DFT results

## Li$_4$BeO$_3$ (P$\bar{1}$)
DFT-PBE results
density ρ: 2.15 g/cm3
E$_{hull}$ (compound itself excluded from the hull): 36 meV/atom
cohesive energy: 4.47 eV atom⁻¹

## RhRuBr$_6$ (P$\bar{3}$1m)
r²SCAN+rVV10 results
formation energy from the elements: -0.44 eV atom⁻¹